Simulation summary

Q: What does ωB97X-D3(BJ) give for the gas-phase transition state of Ti(CH₃)Cl₃ + SiH₃N(CH₃)₂ -> Ti(N(CH₃)₂)Cl₃ + SiH₃CH₃ (ligand exchange) (singlet pathway)?
A: The Ti-C distance (breaking bond) is 2.37 Å, the Ti-C Mayer bond order (breaking bond) is 0.48, the Si-N distance (breaking bond) is 1.90 Å, the Si-N Mayer bond order (breaking bond) is 0.68, the Ti-N distance (forming bond) is 2.12 Å and the Ti-N Mayer bond order (forming bond) is 0.54.

Task: estimate the ωB97X-D3(BJ) result for the vapor-phase conversion of Ti(CH₃)Cl₃ and AlI₃ into TiCl₃I and Al(CH₃)I₂ by exchange of ligands.
Answer: Ti-C distance (reacting bond in the first reactant) 2.01 Å, Ti-C Mayer bond order (reacting bond in the first reactant) 1.20, Hirshfeld charge on the Ti in the first reactant 0.45 e, Al-I distance (reacting bond in the second reactant) 2.43 Å, Al-I Mayer bond order (reacting bond in the second reactant) 1.29 and Hirshfeld charge on the Al in the second reactant 0.35 e

Q: What does ωB97X-D3(BJ) give for the product complex for the gas-phase ligand-exchange reaction Ti(CH₃)Cl₃ + Al(C₂H₅)₃ → Ti(C₂H₅)Cl₃ + Al(C₂H₅)₂(CH₃) (spin singlet)?
A: The Ti-C distance (bond that the reaction breaks) is 5.29 Å, the Ti-C Mayer bond order (bond that the reaction breaks) is 0.00, the Al-C distance (bond that the reaction breaks) is 4.10 Å, the Al-C Mayer bond order (bond that the reaction breaks) is 0.00, the Ti-C distance (bond that the reaction forms) is 2.00 Å and the Ti-C Mayer bond order (bond that the reaction forms) is 1.17.